1. vacancy-ordered double perovskite Br6Rb2Sn, ε_biax = +1.5% in the (110) plane: DFT-PBEsol atomic volume 34 A^3/atom
2. BiGd (Fm-3m, #225), ε_biax = -1.6% in the (111) plane: DFT-PBEsol maximum site-projected spin moment 6.780 Bohr magnetons, strain energy Es 4.367 meV per atom, avg. in-plane stress (+ = tension) -1.311 GPa
3. MoO6W (P2_1, #4), uniaxial [010] strain of -0.75%: DFT-PBE (remark: doubtful) conduction-band effective mass 0.56 m0
4. B2NP (P-6m2, #187), under 4 GPa: PBE+D3(BJ) hole effective mass mh* harmonically averaged over directions 0.088 m0
5. In2NiPd (P2_1/m, #11): DFT (LDA) electronic DOS in a window of about ±0.2 eV centered on the Fermi energy 0.472 states/eV per atom
6. BaAl2TiO6 (R32): DFT-r2SCAN hole effective mass mh* harmonically averaged over directions 1.004 m0
7. Fe3Pd2 (I4/mmm, #139): EAM (force field) atomic volume 13 A^3/atom
8. ClCuGaP (R3m, #160), uniaxial [0001] strain of +1.5%: DFT-PBEsol atomic volume 20 A^3/atom
9. 4H-CSi, shear strain of +3.6% between the [11-20] and [1-100] directions: DFT-PBEsol computed minimum vertical band gap 3.080 eV [measured: unstrained CSi (cubic, F-43m): smallest direct gap 6.0 eV (300 K)]
10. SrAl2HfO6 (I-42m): PBE+U computed minimum vertical band gap 3.295 eV
11. NbO6Sr2Ti (P4/mmm, #123), ε_biax = +0.75% in the (001) plane: MACE-MPA-0 (machine-learned potential) strain energy Es 1.602 meV per atom, avg. in-plane stress (+ = tension) 2.591 GPa
12. F4MgZn (Cmmm, #65): DFT (LDA) (remark: without LO-TO splitting) highest phonon wavenumber at q = 0 (without LO–TO splitting) 534 1/cm